Simulation summary

MoCoPd<sub>3</sub>P<sub>5</sub> in P2<sub>1</sub> by r2SCAN+rVV10 → total magnetic moment per atom 0.00 Bohr magnetons per atom
VMo2O5 in Cc by r2SCAN+U → total magnetic moment per atom 0.25 Bohr magnetons per atom
Re4Tc5Ge in Amm2 by r²SCAN → total magnetic moment per atom 0.00 Bohr magnetons per atom
Sn3O2 in Cmme by r2SCAN+rVV10 → total magnetic moment per atom 0.00 Bohr magnetons per atom
V<sub>2</sub>MoSe<sub>6</sub> in P6<sub>3</sub>/mmc by r2SCAN+rVV10 (remark: the magnetic order is undecided) → total magnetic moment per atom 0.24 Bohr magnetons per atom
La<sub>2</sub>InAl in Fm-3m by r²SCAN → total magnetic moment per atom 0.00 Bohr magnetons per atom
AgSbSe in P-3m1 by r2SCAN+rVV10 → total magnetic moment per atom 0.00 Bohr magnetons per atom
TiSn3Sb5 in Cmmm by r2SCAN+rVV10 → total magnetic moment per atom 0.00 Bohr magnetons per atom
Ca(BrO<sub>3</sub>)<sub>2</sub> in Fdd2 by r²SCAN → total magnetic moment per atom 0.00 Bohr magnetons per atom
V<sub>2</sub>NiCuSi<sub>2</sub> in Pmn2<sub>1</sub> by r²SCAN → total magnetic moment per atom 0.00 Bohr magnetons per atom
NiPdB in Pmn2<sub>1</sub> by r²SCAN → total magnetic moment per atom 0.00 Bohr magnetons per atom
Na<sub>2</sub>Mg<sub>6</sub>(CO<sub>3</sub>)<sub>7</sub> in P321 by HSE → total magnetic moment per atom 0.00 Bohr magnetons per atom